Calculated properties

| compound | system | theory | remark | result |
|---|---|---|---|---|
| one Hf atom on a free-standing octahedral (1T) TiS2 monolayer missing one S atom from the upper face and a nearest S atom from the lower face | - | rev-vdW-DF2 on r2SCAN+rVV10 geometries | not checked against measurements; the empty opening is metastable; at its deepest site the atom has taken the place of one Ti, which it pushed off; a lower state that displaces an atom of the sheet isn't counted | through-plane migration barrier across the sheet from the deepest site 1.40 eV |
| bare GaN (10-10) substrate | N atom (bonded to 2 C and Sn; one of 2 alike) of intact adsorbed Sn(NMe2)4, adsorbed at a surface density of 1.01 × 10¹⁴ per cm² | PBEsol ΔSCF on r2SCAN+rVV10 geometries | its lab check passed, but had no case like this | N 1s BE (vs. E_vac of the adsorbate-free surface, one-point calibration to experiment) 403.17 eV; N 1s CLS relative to the substrate component 1.09 eV |